Simulation summary

[DD-PBE0 on HSE06 geometries] monoclinic ZrO₂ [P2₁/c], Pt substituting for Zr, charge +2, spin 1, about C1 symmetry, nucleus: Zr with 7 O at 2.06 to 2.26 Å, 4.33 Å from the atom with the most spin (remark: not checked against measurements; a lower, rearranged state exists): ⁹¹Zr nuclear quadrupole coupling constant (NQCC) = -28.7 MHz
[r2SCAN on HSE06 geometries] HfZrO4 [Pc], Al on Hf's site next to interstitial H, polar orthorhombic phase, Hf and Zr in alternate (001) planes, charge -1, spin 1/2, about C1 symmetry, nucleus: Zr with 7 O at 2.07 to 2.25 Å, 3.54 Å from the atom with the most spin (remark: not checked against measurements; this charge is never the stable one): ⁹¹Zr nuclear quadrupole coupling constant (NQCC) = -26.1 MHz